## LuWO4 (space group P2/c, monoclinic), (010) surface plane, slab thickness = 5.5 Å
DFT (PBEsol) results
computed VBM–CBM gap: 0.00 eV

## Hf3AlC (space group Cmcm, orthorhombic)
r2SCAN meta-GGA results
computed VBM–CBM gap: 0.00 eV

## Pd4AgSn, slab cut parallel to the (100) plane, about 8 Å thick, orientation given in the ordered crystal's axes, with copper in place of the outermost palladium
DFT (PBEsol) results
computed VBM–CBM gap: 0.00 eV

## BiAlO3, slab cut parallel to the (001) plane, about 10 Å thick, orientation given in the ordered crystal's axes, with gallium in place of the outermost bismuth
HSE06 hybrid DFT results
computed VBM–CBM gap: 2.87 eV